CuSiO3 (space group Pbam, No. 55) by r2SCAN+U → formation energy -2.2 eV atom⁻¹
Mn3O2(OH)2 (space group I213, No. 199) by r2SCAN+U → formation energy -1.6 eV atom⁻¹
HfNbFe3Cu (space group R3m, No. 160) by r2SCAN → formation energy -0.1 eV atom⁻¹
Ti4Cu8Zn3Al (space group Pm-3m, No. 221) by r2SCAN → formation energy -0.2 eV atom⁻¹
spinel MgCr2S4 by r2SCAN → formation energy -1.2 eV atom⁻¹
Ba2LaAg2 (space group P4/mmm, No. 123) by r2SCAN → formation energy -0.1 eV atom⁻¹
RuIr2O7 (space group P21212, No. 18) by r2SCAN+rVV10 → formation energy -1.0 eV atom⁻¹
Ag2IrWO6 (space group Cmmm) by r2SCAN → formation energy -1.1 eV atom⁻¹